Formula	System	Theory	Remark	Result
cyclo[CH2CH2CH2CH2CHCH]* + * → cyclo[CH2CH2CH2CHCHCH]* + H* over Ir(100)	-	RPBE//rev-vdW-DF2	-	barrier height from the adsorbed reactant to the transition state 0.37 eV; E_TS relative to the gas-phase reactant 0.03 eV
the reaction Si2H6* → SiH3SiH2* + H* on Ru(10-15) precovered with 5.9 Si per nm²	1.35 nm² cell	rev-vdW-DF2	this method missed its lab check on clean surfaces' barriers; an adsorbate has partly split; an adsorbed state may be short-lived; it may split as it lands	barrier height from the adsorbed reactant to the transition state 0.01 eV
reaction MoO2(acac)2* → MoO(acac)2* + O* on Mo(110) precovered with 4.6 NH per nm²	1.75 nm² cell, acac: acetylacetonate	rev-vdW-DF2	this method missed its lab check on clean surfaces' barriers; the barrier may be too high, as the path starts above the reactants' lowest state; the layer rearranges into a higher form than its reference, and a lower one may exist	barrier height from the adsorbed reactant to the transition state 0.57 eV; E_TS relative to the gas-phase reactant -4.92 eV